Computed values

Ba2AuIn7 [P-4m2, no. 115] by DFT-r2SCAN → Ba 5d partial density of states at the Fermi level per eV per Ba atom 0.36, Au 5d partial density of states at the Fermi level per eV per Au atom 0.095, In 5s partial density of states at the Fermi level per eV per In atom 0.042, In 5p partial density of states at the Fermi level per eV per In atom 0.30
Hf2CuIn [I4/mmm, no. 139] by DFT-r2SCAN → Hf 5d partial density of states at the Fermi level per eV per Hf atom 0.89, Cu 3d partial density of states at the Fermi level per eV per Cu atom 0.078, In 5s partial density of states at the Fermi level per eV per In atom 0.013, In 5p partial density of states at the Fermi level per eV per In atom 0.14
Ni5SnP [P4/mmm] by DFT-r2SCAN → Ni 3d partial density of states at the Fermi level per eV per Ni atom 0.63, Sn 5s partial density of states at the Fermi level per eV per Sn atom 0.029, Sn 5p partial density of states at the Fermi level per eV per Sn atom 0.46, P 3p partial density of states at the Fermi level per eV per P atom 0.32
URh6Pb [P4/mmm, no. 123] by DFT-r2SCAN → U 6d partial density of states at the Fermi level per eV per U atom 0.23, U 5f partial density of states at the Fermi level per eV per U atom 0.93, Rh 4d partial density of states at the Fermi level per eV per Rh atom 0.71, Pb 6s partial density of states at the Fermi level per eV per Pb atom 0.051, Pb 6p partial density of states at the Fermi level per eV per Pb atom 0.24
Ba2AgO2F2 [I4/mmm, no. 139] by DFT-r2SCAN → Ag 4d partial density of states at the Fermi level per eV per Ag atom 0.21, Ba 5d partial density of states at the Fermi level per eV per Ba atom 0.003, O 2p partial density of states at the Fermi level per eV per O atom 0.15, F 2p partial density of states at the Fermi level per eV per F atom 0.00
Ta2MoSeS5 [Cm, no. 8] by r2SCAN+rVV10 → Ta 5d partial density of states at the Fermi level per eV per Ta atom 0.86, Mo 4d partial density of states at the Fermi level per eV per Mo atom 1.10, Se 4p partial density of states at the Fermi level per eV per Se atom 0.15, S 3p partial density of states at the Fermi level per eV per S atom 0.15
HfMnFeAl [F-43m] by DFT-r2SCAN → Hf 5d partial density of states at the Fermi level per eV per Hf atom 0.28, Mn 3d partial density of states at the Fermi level per eV per Mn atom 0.20, Fe 3d partial density of states at the Fermi level per eV per Fe atom 0.39, Al 3p partial density of states at the Fermi level per eV per Al atom 0.17
Ca2MgSi2 [C2/m, no. 12] by DFT-r2SCAN → Ca 3d partial density of states at the Fermi level per eV per Ca atom 0.24, Si 3p partial density of states at the Fermi level per eV per Si atom 0.14
Ca2Pt2Ge3 [Cmcm, no. 63] by DFT-r2SCAN → Ca 3d partial density of states at the Fermi level per eV per Ca atom 0.22, Pt 5d partial density of states at the Fermi level per eV per Pt atom 0.22, Ge 4s partial density of states at the Fermi level per eV per Ge atom 0.018, Ge 4p partial density of states at the Fermi level per eV per Ge atom 0.27
Sc4Mn2Zn3C3 [C2/c, no. 15] by DFT-r2SCAN → Sc 3d partial density of states at the Fermi level per eV per Sc atom 0.31, Mn 3d partial density of states at the Fermi level per eV per Mn atom 0.34, Zn 3d partial density of states at the Fermi level per eV per Zn atom 0.006, C 2p partial density of states at the Fermi level per eV per C atom 0.083
BaMg2Au [Cmcm, no. 63] by DFT-r2SCAN → Ba 5d partial density of states at the Fermi level per eV per Ba atom 0.90, Au 5d partial density of states at the Fermi level per eV per Au atom 0.042
Sc2Zn3Ga4 [Cmce, no. 64] by DFT-r2SCAN → Sc 3d partial density of states at the Fermi level per eV per Sc atom 0.77, Zn 3d partial density of states at the Fermi level per eV per Zn atom 0.015, Ga 4s partial density of states at the Fermi level per eV per Ga atom 0.046, Ga 4p partial density of states at the Fermi level per eV per Ga atom 0.26
Sc3AgGa12 [P4/mmm, no. 123] by DFT-r2SCAN → Sc 3d partial density of states at the Fermi level per eV per Sc atom 0.53, Ag 4d partial density of states at the Fermi level per eV per Ag atom 0.061, Ga 4s partial density of states at the Fermi level per eV per Ga atom 0.11, Ga 4p partial density of states at the Fermi level per eV per Ga atom 0.21
CaHf4N5 [R-3m] by DFT-r2SCAN → Ca 3d partial density of states at the Fermi level per eV per Ca atom 0.14, Hf 5d partial density of states at the Fermi level per eV per Hf atom 0.46, N 2p partial density of states at the Fermi level per eV per N atom 0.086
BaRh2In2 [Fddd] by DFT-r2SCAN → Ba 5d partial density of states at the Fermi level per eV per Ba atom 0.089, Rh 4d partial density of states at the Fermi level per eV per Rh atom 0.10, In 5s partial density of states at the Fermi level per eV per In atom 0.015, In 5p partial density of states at the Fermi level per eV per In atom 0.069
La3AgSn2 [Pnma] by DFT-r2SCAN → La 5d partial density of states at the Fermi level per eV per La atom 0.60, La 4f partial density of states at the Fermi level per eV per La atom 0.051, Ag 4d partial density of states at the Fermi level per eV per Ag atom 0.034, Sn 5s partial density of states at the Fermi level per eV per Sn atom 0.006, Sn 5p partial density of states at the Fermi level per eV per Sn atom 0.13
Pd13Ge2 [P-1, no. 2] by DFT-r2SCAN → Pd 4d partial density of states at the Fermi level per eV per Pd atom 0.64, Ge 4s partial density of states at the Fermi level per eV per Ge atom 0.089, Ge 4p partial density of states at the Fermi level per eV per Ge atom 0.22
Sr2Cu2In [C2/c, no. 15] by DFT-r2SCAN → Sr 4d partial density of states at the Fermi level per eV per Sr atom 0.63, Cu 3d partial density of states at the Fermi level per eV per Cu atom 0.11, In 5s partial density of states at the Fermi level per eV per In atom 0.029, In 5p partial density of states at the Fermi level per eV per In atom 1.26
Ni4Pd5 [Immm, no. 71] by DFT-r2SCAN → Ni 3d partial density of states at the Fermi level per eV per Ni atom 1.20, Pd 4d partial density of states at the Fermi level per eV per Pd atom 0.57
V4CoIr3 [I4/mmm, no. 139] by DFT-r2SCAN → V 3d partial density of states at the Fermi level per eV per V atom 1.01, Co 3d partial density of states at the Fermi level per eV per Co atom 0.65, Ir 5d partial density of states at the Fermi level per eV per Ir atom 0.37
Sr2AgIn4Al3 [P-4m2] by DFT-r2SCAN → Sr 4d partial density of states at the Fermi level per eV per Sr atom 0.29, Ag 4d partial density of states at the Fermi level per eV per Ag atom 0.055, In 5s partial density of states at the Fermi level per eV per In atom 0.046, In 5p partial density of states at the Fermi level per eV per In atom 0.28, Al 3p partial density of states at the Fermi level per eV per Al atom 0.21
Ba2Pd3Cu [R-3m, no. 166] by DFT-r2SCAN → Ba 5d partial density of states at the Fermi level per eV per Ba atom 0.55, Pd 4d partial density of states at the Fermi level per eV per Pd atom 0.16, Cu 3d partial density of states at the Fermi level per eV per Cu atom 0.096
Ca3AuIn2 [P4/mmm, no. 123] by DFT-r2SCAN → Ca 3d partial density of states at the Fermi level per eV per Ca atom 0.45, Au 5d partial density of states at the Fermi level per eV per Au atom 0.052, In 5s partial density of states at the Fermi level per eV per In atom 0.048, In 5p partial density of states at the Fermi level per eV per In atom 0.58
Fe2PdPt4Cu [P4mm] by DFT-r2SCAN → Fe 3d partial density of states at the Fermi level per eV per Fe atom 0.78, Pd 4d partial density of states at the Fermi level per eV per Pd atom 0.99, Pt 5d partial density of states at the Fermi level per eV per Pt atom 0.53, Cu 3d partial density of states at the Fermi level per eV per Cu atom 0.29
RhIrZn2 [Cm, no. 8] by DFT-r2SCAN → Rh 4d partial density of states at the Fermi level per eV per Rh atom 0.38, Ir 5d partial density of states at the Fermi level per eV per Ir atom 0.43, Zn 3d partial density of states at the Fermi level per eV per Zn atom 0.011
CaZnBi2 [P4/nmm, no. 129] by r2SCAN+rVV10 → Ca 3d partial density of states at the Fermi level per eV per Ca atom 0.16, Zn 3d partial density of states at the Fermi level per eV per Zn atom 0.002, Bi 6s partial density of states at the Fermi level per eV per Bi atom 0.010, Bi 6p partial density of states at the Fermi level per eV per Bi atom 0.21
Sc4ZnGeC2 [P-6m2] by DFT-r2SCAN → Sc 3d partial density of states at the Fermi level per eV per Sc atom 0.30, Zn 3d partial density of states at the Fermi level per eV per Zn atom 0.004, Ge 4s partial density of states at the Fermi level per eV per Ge atom 0.018, Ge 4p partial density of states at the Fermi level per eV per Ge atom 0.33, C 2p partial density of states at the Fermi level per eV per C atom 0.025
Sr2FeVO6 [P4/mmm] by r2SCAN+U → Sr 4d partial density of states at the Fermi level per eV per Sr atom 0.002, Fe 3d partial density of states at the Fermi level per eV per Fe atom 0.17, V 3d partial density of states at the Fermi level per eV per V atom 0.31, O 2p partial density of states at the Fermi level per eV per O atom 0.089
LaNiZn11 [C2/m, no. 12] by DFT-r2SCAN → La 5d partial density of states at the Fermi level per eV per La atom 0.94, La 4f partial density of states at the Fermi level per eV per La atom 0.086, Ni 3d partial density of states at the Fermi level per eV per Ni atom 0.76, Zn 3d partial density of states at the Fermi level per eV per Zn atom 0.008
Pd5AuAs2 [Immm] by DFT-r2SCAN → Pd 4d partial density of states at the Fermi level per eV per Pd atom 0.32, Au 5d partial density of states at the Fermi level per eV per Au atom 0.11, As 4s partial density of states at the Fermi level per eV per As atom 0.065, As 4p partial density of states at the Fermi level per eV per As atom 0.51
Ti2AsSe6 [C2/m, no. 12] by r2SCAN+rVV10 → Ti 3d partial density of states at the Fermi level per eV per Ti atom 0.28, As 4s partial density of states at the Fermi level per eV per As atom 0.18, As 4p partial density of states at the Fermi level per eV per As atom 0.039, Se 4p partial density of states at the Fermi level per eV per Se atom 0.29
Ca2Au3Ga2 [Cmcm, no. 63] by DFT-r2SCAN → Ca 3d partial density of states at the Fermi level per eV per Ca atom 0.32, Au 5d partial density of states at the Fermi level per eV per Au atom 0.056, Ga 4s partial density of states at the Fermi level per eV per Ga atom 0.064, Ga 4p partial density of states at the Fermi level per eV per Ga atom 0.39